First-principles data

Crystal, Symmetry, Case, Theory, Work function Φ [eV]
U2CrN3, Immm, "(010) surface, 3.7 Å film", PBEsol, 2.76